DFT results

At the PET-OMat-S (machine-learned potential) level, a neutral Ge-on-Si antisite in Ge2Si (Imma) (30-atom cell, Ge-rich) shows a defect formation energy of 0.0 eV.